MgGe3Br8 in R-3m by r2SCAN+rVV10 -> EFG tensor eigenvalue Vzz for Mg 0.049 ×10²¹ V/m², EFG asymmetry (Mg) 0.00, abs(CQ) for Mg 0.234 MHz, highest pure quadrupole resonance frequency of magnesium 0.070 MHz, EFG tensor eigenvalue Vzz for Ge 0.75 ×10²¹ V/m², EFG asymmetry (Ge) 0.10
MgMn5O7F in R3m by r2SCAN+U -> theoretical Eg^dir 1.14 eV